First-principles data

At the rev-vdW-DF2//r2SCAN+rVV10 level, the reaction SiH2Cl2(g) → SiH2Cl* + Cl* (dissociative adsorption) at neighbouring atoms of two dimers in one row (bare Si and bare Si) on otherwise H-covered Si(001)-2×1 (2.36 nm² cell) (remark: not checked against measurements) shows an adsorption energy before reaction (negative if bound) of -0.39 eV and a reaction energy (from the separated reactants to the product) of -2.54 eV.